DFT results

PBEsol+D3(BJ) predicts that a neutral S vacancy (next to 4 Al) in rhombohedral CuInAl4S8 (R3m, rhombohedral) (supercell size: 28 atoms) has a calculated gap between the highest occupied and lowest unoccupied levels of 0.198 eV.
optB86b-vdW predicts that a neutral Sb-on-Se antisite defect in rhombohedral BiSbSeTe2 (R3m, rhombohedral) (supercell size: 35 atoms) has a calculated gap between the highest occupied and lowest unoccupied levels of 0.000 eV.
PBEsol gives a neutral Si vacancy (site 8 of 9) in monoclinic SnSi9 (Cm, monoclinic) (supercell size: 30 atoms) (remark: doubtful: the moment doesn't fit the electron count, so bands are partly filled on this k-mesh) a calculated gap between the highest occupied and lowest unoccupied levels of 0.000 eV.
revPBE+D3(BJ) gives P substituting for Se in Al2SeS (P-6m2) (25% P) a calculated gap between the highest occupied and lowest unoccupied levels of 0.000 eV.
PBEsol gives a neutral Ca vacancy in tetragonal Rb2Ca2AsSb (P4mm, tetragonal) (+1.5% biaxial strain in the (001) plane, 24-atom supercell) a calculated gap between the highest occupied and lowest unoccupied levels of 0.000 eV.
PBEsol gives orthorhombic Y3Sc5N8 (Cmm2, orthorhombic) a calculated gap between the highest occupied and lowest unoccupied levels of 0.000 eV.
mBJ predicts that a neutral P-on-B antisite defect (site 2 of 2) in trigonal AlB2P3 (P3m1, trigonal) (supercell size: 24 atoms) has a calculated gap between the highest occupied and lowest unoccupied levels of 0.000 eV.
HSE06 gives a neutral Al-on-As antisite defect in orthorhombic Al4P3As (Amm2, orthorhombic) (-1% biaxial strain in the (001) plane, 32-atom supercell) (remark: doubtful: the moment doesn't fit the electron count, so bands are partly filled on this k-mesh) a calculated gap between the highest occupied and lowest unoccupied levels of 0.000 eV, a M_tot per cell of 1 μB and a maximum spin magnetic moment on a single atom of 0.097 μB.
LDA gives C substituting for P in orthorhombic TlGaPAs (Pmm2, orthorhombic) (12.5% C-doped, -0.75% (001) epitaxial strain ({001} in tetragonal indexing)) a calculated gap between the highest occupied and lowest unoccupied levels of 0.000 eV.
LDA predicts that Sb substituting for Ge in trigonal ZnGeN2 (P3m1, trigonal) (1 out of 9) (remark: doubtful: the moment doesn't fit the electron count, so bands are partly filled on this k-mesh) has a calculated gap between the highest occupied and lowest unoccupied levels of 0.000 eV.
PBE+D3 predicts that S substituting for N (site 4 of 4) in trigonal In3GaN4 (P3m1, trigonal) (1 out of 16) has a calculated gap between the highest occupied and lowest unoccupied levels of 0.000 eV.
PBE+D3(BJ) gives B substituting for S in sulphotsumoite (Bi3Te2S) (25% B-doped) a calculated gap between the highest occupied and lowest unoccupied levels of 0.000 eV.